Calculated properties

Calculations on CaYPtGa (Amm2, #38) with r²SCAN yield a Fermi-level density of states of 0.66 per eV per atom. With r²SCAN, we obtain for K$_{4}$NaZn$_{3}$F$_{12}$ (Im$\bar{3}$m, #229) an unscreened plasma energy of the conduction electrons of 1.09 eV, a lowest bulk plasmon energy of 0.90 eV, a width of the transparency window above the plasmon of 2.02 eV, a solar absorptance α$_{s}$ (opaque) of 90 %, a daylight transmittance of a 10 nm film of 97 % and a ⟨ε$_{2}$^inter⟩ (800–2500 nm) of 0.35.